DFT results

## additional Cl atom in a-Ru₃₇Ta₃₇N₂₆, in one cell, at the highest saddle of the easiest endless path, with nearby atoms Ru 2.25, Ru 2.26, Ru 2.33, Ru 2.37, Ru 2.44, Ta 2.47 Å away, without zero-point energy
PBEsol on rescaled r2SCAN geometries results
remark: not checked against measurements; a site's energy may be too low, if the glass itself settled; a most stable site has a host atom moved to another place, and a lower one may have been missed; an unconverged hop may be higher; for H in metallic glasses such barriers are mostly above the measured ones; a learned potential made the glass
activation energy for diffusion Q_d: 3.35 eV